{"formula": "ordered Sc0.5Al0.5N", "sg": "No. 141", "case": "under biaxial strain of -0.8% in the (001) plane", "xc": "SevenNet-0 (machine-learned potential)", "E_strain [meV atom⁻¹]": 1.681, "mean in-plane stress (negative in compression) [GPa]": -3.367}
{"formula": "CoNi3Si8", "sg": "No. 47", "case": "under biaxial strain of +1.5% in the (001) plane", "xc": "GFN1-xTB (tight binding)", "E_strain [meV atom⁻¹]": 2.286, "mean in-plane stress (negative in compression) [GPa]": 1.806}